First-principles data

| Formula | Space group | Functional | Shear modulus (VRH average) [GPa] | Aggregate Young's modulus Y (VRH) [GPa] | Relative energy E_rel (reference: I41md structure) [meV per atom] | VRH Poisson's ratio | Speed of sound (longitudinal, polycrystalline) [km s⁻¹] | Transverse acoustic velocity vT in polycrystalline form [km s⁻¹] |
|---|---|---|---|---|---|---|---|---|
| TaAs (tantalum monoarsenide) | P6_3/mmc | SevenNet-l3i5 (machine-learned potential) | 77.48 | 202.2 | 43.97 | 0.305 | 4.779 | 2.530 |